[r²SCAN+rVV10] pristine Rh(111), surface Rh atom (bonded to 9 Rh, and to C of the adsorbate; level with the adsorbate-free surface's top heavy atom; one of 3 alike) beside the adsorbed product of the step Pt(MeCp)Me3 → Pt(MeCp)Me2* + Me*, surface coverage 1.01 nm⁻² (remark: the product may have lower forms): minimum bond distance r_min(Rh–Rh) = 2.65 Å, longest Rh–Rh bond = 2.72 Å, length of the Rh-C bond to the adsorbed species = 2.26 Å